With HISS, we obtain for the (11-20) surface of Sc2InSe (space group R-3m) (3.6 Å film) a computed energy gap of 0.0 eV. Calculations on Mg3RhAg2 (space group P4/mmm) with hybrid DFT (HSE06) yield a computed energy gap of 0.0 eV.